We ran r²SCAN on a Co_i center in m-HfO2 (remark: a lower state may be missing) and found that its local magnetic moment on the Co atom in charge state +3, within its PAW sphere is 1.78 μ_B, its local magnetic moment on the Co atom in charge state +2, within its PAW sphere is 1.00 μ_B and its local magnetic moment on the Co atom in charge state 0, within its PAW sphere is 1.25 μ_B.